Computed values

Q: What does r2SCAN+rVV10 give for TaTiS₄ [C2/m, no. 12] (remark: metallic, and in good metals electrons carry most of the heat)?
A: The bulk over shear modulus is 1.37, the longitudinal sound speed is 4.21 km/s, the transverse sound speed is 2.56 km/s, the mean sound speed is 2.83 km/s, the Debye temperature is 314 K and the minimum lattice thermal conductivity is 0.72 W/(m K).